| compound | space group | method | result |
|---|---|---|---|
| PtGeSb | #61 | hybrid DFT (HSE06) | computed band-gap energy 0.29 eV |
| Sr2Rh2Sb | #15 | r2SCAN+rVV10 | bulk modulus 73 GPa |